the gas-phase dissociative ionization e⁻ + MoCl3(OMe) → MoCl3 + OCH3⁺ (rearranged) + 2 e⁻ was studied in ωB97M-V//ωB97X-D3(BJ) (remark: not checked against measurements), where its 0 K thermochemical threshold energy equals 10.36 eV.
a surface Pd vacancy on Pd/Si-terminated Pd2Si(11-21) (Fe2P structure) (top atoms shifted to the lowest form found in the cut's own cell) was studied in GGA-PBEsol (remark: the same calculation in r2SCAN missed its lab check on pure metals' adatoms; the crystal distorts easily, so it may depend on the cell; the path runs obliquely to this direction), where its migration energy Em for motion along [11-2] equals 1.22 eV, its diffusion activation energy Q = E_f + Em along [11-2], stoichiometric crystal at 300 °C equals 1.93 eV, its migration energy barrier transverse to [11-2] equals 1.22 eV and its Arrhenius activation energy for diffusion (formation + migration) at right angles to [11-2], stoichiometric material at 300 °C equals 1.93 eV.
HCOOH(a) → HCO(a) + OH(a) on Mo(110) precovered with 2.7 × 10¹⁴ CH2CHCH2/cm² (1.12 nm² cell) was studied in harmonic transition-state theory on r²SCAN+rVV10//rev-vdW-DF2 (remark: the same calculation in rev-vdW-DF2 missed its lab check on clean surfaces' barriers; may be too fast, as any rise to the separated fragments isn't counted), where its 300 °C reverse rate constant per site at unit coverages, log10(k/s⁻¹) equals -4.2.
gaseous MnOCl2 (name: dichlorooxomanganese) was studied in binary-encounter-Bethe (BEB) theory on Hartree-Fock orbitals with an ωB97M-V threshold (remark: not checked against measurements; its ionization threshold is unsure; Hartree-Fock's electronic state may differ from DFT's), where its maximum total electron-impact ionization cross section equals 9.68 Å² and its incident electron energy at maximum ionization cross section equals 80 eV.
The reaction [C6H6N]* + MoCl5 → Cl* + [C6H6N]MoCl4 at a full inhibitor layer of aniline (bound by aniline + OH* → C6H6N* + H2O; 4.5 per nm²) on a-Al2O3 with a surface OH coverage of 7.2 per nm² (1.11 nm² cell, gas at 10 Pa) was studied in transition-state theory on HSE06-D3(BJ)//r²SCAN+rVV10 (remark: not checked against measurements; a higher saddle may lie on the way; from a constrained structure, not a true saddle; one patch of a glass that a learned potential made; the constraint may raise the top; the slab has a lower form; with estimated vibrations), where its log10 of the reactive sticking probability at 400 °C equals -20.0.
Within r²SCAN ΔSCF on r²SCAN+rVV10 geometries, a surface Ti atom (bonded to 5 O, and to Cl of the adsorbate; 0.7 Å below the adsorbate-free surface's top heavy atom; one of 3 alike) beside the adsorbed product of the step HfCl4 → HfCl3* + Cl* on clean (101) face of TiO2 in the anatase structure (coverage 0.86 per nm²) (remark: its lab check passed, but had no case like this; its calibration, in a metal, may not carry over; the product may have lower forms; less sure, as electrons probably drifted into a level that the hole pulls down; less sure for a transition metal in a compound) is found to have a Ti 2p3/2 core-level binding energy (CLBE, from the surface's pre-adsorption vacuum level, aligned to one measured peak) of 463.44 eV.
Within r²SCAN+rVV10, CO on the (0001) face of hydroxylated hexagonal La2O3 with 10.0 OH/nm² (coverage 0.83 per nm², intact) (remark: one of several forms of this termination; the surface is metastable, as it has a lower form) is found to have a Q_Bader(adsorbate), net of -0.04 e and a vacuum level shift ΔE_vac due to adsorption of 0.17 eV.
An O atom (bonded to 3 Ga and 1 Zn; 3.61 Å from the defect) at an O vacancy holding one H (charge +1; as H on metal; the missing O was bonded to 2 In and 1 Ga; nearest metals Ga at 1.8 Å, In at 2.3 Å, In at 2.4 Å, Ga at 3.3 Å and Zn at 3.4 Å) in a-InGaZnO4 at a low density of 4.75 g/cm³ was studied in HSE06 on r²SCAN geometries (remark: such values missed their lab check; a learned potential made the glass), where its nuclear quadrupole coupling constant C_Q of ¹⁷O equals -1.92 MHz.